Simulation summary

* pseudomorphic Rh/Ir(110), 3-ML overlayer: r2SCAN+rVV10 Φ 4.56 eV, min. distance, first deposited layer to substrate iridium atoms 2.65 Å, Bader charge q per atom, first atomic layer 0.07 e, magnitude of the Hirshfeld spin population N↑ − N↓ per atom in the top layer 0.85 μ_B, E<sub>d</sub> − E<sub>F</sub> of the surface layer -1.86 eV